Q: What does r²SCAN give for yttrium fluorosulfide (Pnma)?
A: The vibrational Helmholtz energy A_vib at 50 K is 42 meV atom⁻¹, the vibrational Helmholtz energy A_vib at 100 K is 39 meV atom⁻¹, the vibrational Helmholtz energy A_vib at 200 K is 25 meV atom⁻¹, the vibrational Helmholtz energy A_vib at 298 K is 1 meV atom⁻¹, the vibrational Helmholtz energy A_vib at 600 K is -113 meV atom⁻¹ and the vibrational Helmholtz energy A_vib at 1000 K is -323 meV atom⁻¹.